We ran rev-vdW-DF2 with HSE06 band edges on interstitial Ag in cristobalite-like GeSe2 (I-42d) (with the pure elements as reservoirs) (remark: a lower state may be missing; not checked against measurements) and found that its formation energy with the Fermi level at midgap is 0.16 eV and its energetically most favorable charge state, Fermi level halfway between VBM and CBM is 1 e.